Simulation summary

Task: estimate the LDA result for hcp Re (space group P63/mmc, #194) (ε_biax = +3% in the (11-20) plane, all other strains zero).
Answer: D(E) averaged from about 0.2 eV below to about 0.2 eV above EF 0.866 states/eV per atom

Task: estimate the PBE result for W6NiZn (space group Pm-3).
Answer: D(E) averaged from about 0.2 eV below to about 0.2 eV above EF 0.779 states/eV per atom

Task: estimate the r²SCAN result for Nb4CN3 (space group P3m1) (-2.25% biaxial strain in the (0001) plane, other dimensions held).
Answer: D(E) averaged from about 0.2 eV below to about 0.2 eV above EF 0.308 states/eV per atom, elastic strain energy 20.60 meV per atom and average in-plane normal stress (+ tensile, − compressive) -11.11 GPa

Q: What does PBE give for ordered NbAs0.25P0.75 (space group C2, #5) (+3% shear deformation between [001] and [010]) (remark: doubtful)?
A: The D(E) averaged from about 0.2 eV below to about 0.2 eV above EF is 0.125 states/eV per atom.

Q: What does PBEsol give for W2ZrC3 (space group P-3m1, #164)?
A: The D(E) averaged from about 0.2 eV below to about 0.2 eV above EF is 0.445 states/eV per atom.

Q: What does r²SCAN give for ordered In0.5Ga0.5 (space group I-4m2, #119)?
A: The D(E) averaged from about 0.2 eV below to about 0.2 eV above EF is 0.502 states/eV per atom and the ⟨vF⟩ is 13.16 10⁵ m/s.

Task: estimate the WC result for a 2D form of ordered ZrPtS2Te1.5Se0.5 (remark: doubtful).
Answer: D(E) averaged from about 0.2 eV below to about 0.2 eV above EF 0.305 states/eV per atom

Task: estimate the LAK result for CoP (space group P-6m2, #187).
Answer: D(E) averaged from about 0.2 eV below to about 0.2 eV above EF 0.719 states/eV per atom and ⟨vF⟩ 3.808 10⁵ m/s

Q: What does PBE give for Ta2NbN3 (space group P-6, #174) (remark: doubtful)?
A: The D(E) averaged from about 0.2 eV below to about 0.2 eV above EF is 0.108 states/eV per atom.

Task: estimate the PBE result for Pd5IrGeSi2 (space group Amm2) (-1.5% biaxial strain in the (010) plane).
Answer: D(E) averaged from about 0.2 eV below to about 0.2 eV above EF 0.367 states/eV per atom, elastic strain energy 1.753 meV per atom and average in-plane normal stress (+ tensile, − compressive) -1.320 GPa

Q: What does PBEsol give for Pd2Cu2InSnBi2 (space group P3m1, #156) (+3.38% shear deformation between [1-100] and [0001])?
A: The D(E) averaged from about 0.2 eV below to about 0.2 eV above EF is 0.353 states/eV per atom, the elastic strain energy is 3.631 meV per atom and the shearing stress (τ) is 1.697 GPa.

Q: What does LDA give for SnSeTe (space group P3m1) (on the lattice of PtSeTe)?
A: The D(E) averaged from about 0.2 eV below to about 0.2 eV above EF is 0.364 states/eV per atom and the ⟨vF⟩ is 10.04 10⁵ m/s.

Q: What does PBEsol give for CoPtSi2 (space group Pmc21, #26) (ε_biax = +2.25% in the (001) plane, all other strains zero)?
A: The D(E) averaged from about 0.2 eV below to about 0.2 eV above EF is 0.207 states/eV per atom, the elastic strain energy is 16.76 meV per atom and the average in-plane normal stress (+ tensile, − compressive) is 8.832 GPa.

Task: estimate the WC result for RuCo (space group Pm-3m, #221).
Answer: D(E) averaged from about 0.2 eV below to about 0.2 eV above EF 1.649 states/eV per atom, ⟨vF⟩ 3.234 10⁵ m/s, spin polarization near the Fermi level -51.79 % and maximum local spin moment 1.303 μ_B

Task: estimate the PBE result for Hf2CN (space group R-3m, #166) (+2% (11-20) biaxial strain).
Answer: D(E) averaged from about 0.2 eV below to about 0.2 eV above EF 0.231 states/eV per atom, ⟨vF⟩ 8.794 10⁵ m/s, elastic strain energy 16.13 meV per atom and average in-plane normal stress (+ tensile, − compressive) 10.43 GPa

Q: What does GFN1-xTB (tight binding) give for ZrTiSe4 (space group I-4m2) (+1.5% biaxial strain in the (001) plane)?
A: The D(E) averaged from about 0.2 eV below to about 0.2 eV above EF is 0.549 states/eV per atom, the elastic strain energy is 6.111 meV per atom and the average in-plane normal stress (+ tensile, − compressive) is 2.656 GPa.

Task: estimate the PBEsol result for NdVO3 (space group Pm-3m, #221) (under 3 GPa pressure).
Answer: D(E) averaged from about 0.2 eV below to about 0.2 eV above EF 1.485 states/eV per atom, spin polarization near the Fermi level 73.81 % and maximum local spin moment 3.165 μ_B

Task: estimate the LDA result for SbBN2 (space group Cmm2, #35).
Answer: D(E) averaged from about 0.2 eV below to about 0.2 eV above EF 0.374 states/eV per atom and ⟨vF⟩ 4.442 10⁵ m/s

Task: estimate the LAK result for TiSnS3Te (space group P3m1, #156) (ε_biax = +1% in the (0001) plane, all other strains zero) (remark: doubtful).
Answer: D(E) averaged from about 0.2 eV below to about 0.2 eV above EF 0.127 states/eV per atom

Task: estimate the WC result for TiNbCu2 (space group Pmm2, #25).
Answer: D(E) averaged from about 0.2 eV below to about 0.2 eV above EF 0.729 states/eV per atom and ⟨vF⟩ 3.773 10⁵ m/s

Q: What does WC give for PtAu (space group P-6m2, #187) (-1% uniaxial strain parallel to [0001])?
A: The D(E) averaged from about 0.2 eV below to about 0.2 eV above EF is 0.535 states/eV per atom and the ⟨vF⟩ is 6.950 10⁵ m/s.

Task: estimate the WC result for WCrB8 (space group C2/m, #12) (+1.6% (010) biaxial strain).
Answer: D(E) averaged from about 0.2 eV below to about 0.2 eV above EF 0.106 states/eV per atom

Task: estimate the LDA result for MoCrSe6 (space group Fm-3m, #225).
Answer: D(E) averaged from about 0.2 eV below to about 0.2 eV above EF 1.000 states/eV per atom, spin polarization near the Fermi level 22.44 % and maximum local spin moment 1.784 μ_B

Q: What does PBEsol give for MnCoPtNi (space group Pmmm) (remark: doubtful)?
A: The D(E) averaged from about 0.2 eV below to about 0.2 eV above EF is 1.230 states/eV per atom and the spin polarization near the Fermi level is 21.33 %.